DFT results

- CaFe2O4-type magnesium aluminum oxide: DFT-r2SCAN average on-site IFC (Mg) 132 N/m, average on-site IFC (Al) 352 N/m, average on-site IFC (O) 274 N/m
- MnCrF4 in No. 14: r2SCAN+U average on-site IFC (Mn) 160 N/m, average on-site IFC (Cr) 233 N/m, average on-site IFC (F) 102 N/m
- double perovskite La2NiPtO6: r2SCAN+U average on-site IFC (La) 180 N/m, average on-site IFC (Ni) 187 N/m, average on-site IFC (Pt) 634 N/m, average on-site IFC (O) 175 N/m
- BaAg2F8 in No. 82: DFT-r2SCAN average on-site IFC (Ag) 501 N/m, average on-site IFC (Ba) 89 N/m, average on-site IFC (F) 126 N/m
- C10H14B2Cl4MnN2O4 in No. 2: r2SCAN+rVV10 average on-site IFC (Cl) 55 N/m
- Y2Sn5 in No. 59: DFT-r2SCAN average on-site IFC (Y) 97 N/m, average on-site IFC (Sn) 82 N/m
- AgCoIrF6 in P-31c: r2SCAN+U average on-site IFC (Ag) 57 N/m, average on-site IFC (Co) 197 N/m, average on-site IFC (Ir) 620 N/m, average on-site IFC (F) 135 N/m
- SrMgGe in P4/nmm: DFT-r2SCAN average on-site IFC (Sr) 58 N/m, average on-site IFC (Mg) 75 N/m, average on-site IFC (Ge) 77 N/m
- InTe2Se in No. 11: r2SCAN+rVV10 average on-site IFC (In) 96 N/m, average on-site IFC (Te) 70 N/m, average on-site IFC (Se) 97 N/m
- Mg3MoN3 in No. 63: DFT-r2SCAN average on-site IFC (Mg) 128 N/m, average on-site IFC (Mo) 368 N/m, average on-site IFC (N) 223 N/m
- half-Heusler ScNiBi: DFT-r2SCAN average on-site IFC (Sc) 116 N/m, average on-site IFC (Ni) 109 N/m, average on-site IFC (Bi) 156 N/m
- Ba2CaF8 in No. 8: DFT-r2SCAN average on-site IFC (Ba) 107 N/m, average on-site IFC (Ca) 117 N/m, average on-site IFC (F) 62 N/m
- neodymium orthophosphate in No. 180: DFT-r2SCAN average on-site IFC (Nd) 210 N/m, average on-site IFC (P) 1033 N/m, average on-site IFC (O) 337 N/m
- galena (lead sulphide) in No. 225: r2SCAN+rVV10 average on-site IFC (Pb) 52 N/m, average on-site IFC (S) 56 N/m
- Ba2CeSbO6 in No. 12: r2SCAN+U average on-site IFC (Ba) 83 N/m, average on-site IFC (Ce) 238 N/m, average on-site IFC (Sb) 565 N/m, average on-site IFC (O) 161 N/m
- Ba2IrO4 in I41/acd: DFT-r2SCAN average on-site IFC (Ba) 108 N/m, average on-site IFC (Ir) 485 N/m, average on-site IFC (O) 133 N/m